Simulation summary

* Ga₄HgSb₄Te (R3m, No. 160), (112̄0)-oriented surface, thickness t = 4.4 Å: HSE06 electron affinity 3.7 eV
* Pb₄S₃Se (P2₁/m, No. 11), (0 0 1)-oriented surface, thickness t = 11.9 Å: N12-SX electron affinity 2.7 eV
* Cs2PtF6 (Fm-3m), (110) surface, 12.7 Å film: PBE0@PBE electron affinity 3.1 eV
* Cu₂MoSe₄, W_Mo in a sheet, site fraction 1/4: LDA electron affinity 4.5 eV
* CdF₆Zr (Fm3̄m, No. 225), (0 0 1)-oriented surface, thickness t = 16.9 Å: WC electron affinity 4.1 eV
* CCdN₂ (R3̄m, No. 166), (112̄0)-oriented surface, thickness t = 5.3 Å: GAM electron affinity 2.8 eV
* As₂HfMg (R3̄m, No. 166), (112̄0)-oriented surface, thickness t = 7.6 Å: MS1 electron affinity 4.1 eV
* Zr2N2O (I4/mmm), (100) surface, 8.0 Å film: LDA electron affinity 2.9 eV
* PSe₄Y (P1̄, No. 2), atomically thin sheet, 2 layers thick: HISS electron affinity 4.3 eV
* CsHgBrI2 (P21/m), (110) surface, 10.2 Å film: TASK electron affinity 3.4 eV
* BrCl₂Cs₃ (P3̄m1, No. 164), (101̄0)-oriented surface, thickness t = 8.6 Å: PBEsol+D3(BJ) electron affinity 1.7 eV
* O₆SrV₂ (C2/m, No. 12), (0 1 0)-oriented surface, thickness t = 5.4 Å: HISS+SOC electron affinity 3.8 eV